{"compound": "Nb6GaC4", "space_group": "Cmcm", "method": "PBEsol+DMFT at 600 K with a fixed double counting", "magnetic-ion contribution to the states at the poorer edge of the DMFT gap (0 if there is no gap or a wide band sets it) [%]": 0.00}